Calculated properties

When Pb3ZrTi2O9 (Pmm2) is calculated with DFT-r2SCAN, the calculated smallest direct gap is 2.631 eV. When Cd5SnS2Se4 (#156) is calculated with PBE0@PBE, the calculated VBM–CBM gap is 1.88 eV. When a 2D sheet of Sn2ZrPtS4Se4 (+3% uniaxial strain in its plane, at right angles to a shortest lattice vector, other dimensions held) is calculated with DFT-r2SCAN, the strain energy is 8.053 meV/atom and the uniaxial stress as force per unit width (positive for tension) is 2.110 N/m. We ran GW (G0W0@PBE) on Sc2InN3 (P-3m1) and found that its calculated smallest direct gap is 3.131 eV. We ran DFT-PBE on a 2D sheet of ordered WSe1.5S0.5 (remark: doubtful) and found that its E_vac − E_CBM is 3.37 eV. When RuSi2 (#225) (on the lattice of CoSi2) is calculated with DFT-PBE (remark: without LO-TO splitting), the highest-frequency Γ mode without LO–TO splitting is 383 cm-1. When MnPtSb (#215) is calculated with DFT-PBEsol, the magnetic moment per atom is 1.30 μ_B/atom. Experimentally, MnPtSb (C1b, F-43m) has a saturation moment per atom of 1.38 μB (0 K, slowly cooled from 850 C, ordered). We ran DFT-PBEsol on In2GaP2As (#44) and found that its ΔHf is -0.25 eV atom⁻¹.